First-principles data

formula, space group, system, theory, remark, result
Ca2HgSn, Fm-3m, "(110) surface, 16.0 Å film", PBEsol, -, surface formation energy 0.69 J/m2
Co3Al4, R-3m, -, EAM (force field), without LO-TO splitting, highest optical phonon frequency at Γ 368 1/cm
Pd3Au, I4/mmm, "(100) surface plane, 3.9-Å-thick slab", PBEsol, -, surface formation energy 1.80 J/m2
NaTaN2, I-42d, -, PBEsol, -, elastic stiffness constant C33 93.56 GPa; elastic stiffness constant C44 44.74 GPa; Poisson's ratio from the Hill-averaged bulk and shear moduli 0.279; longitudinal sound velocity v_l (polycrystalline) 4.329 km s⁻¹; S-wave velocity of the polycrystalline material 2.397 km s⁻¹; elastic-constant Debye temperature T_D 318.7 K
Sc5C, R-3m, "B_{C}, site fraction 1/4", r2SCAN, -, density of states within about 0.4 eV of the Fermi energy 1.293 states/eV per atom
In5Ge, -, "(010) slab, approximately 8 Å thick", PBEsol, -, work function Φ 3.96 eV
Ti4Ag7Au, I4mm, -, PET-OMat-S (machine-learned potential), -, bulk modulus K 96 GPa
CeOsSi3, I4mm, "V_{Ce}^{0}, calculated in a cell of 25 atoms", rVV10, -, density of states within about 0.4 eV of the Fermi energy 1.291 states/eV per atom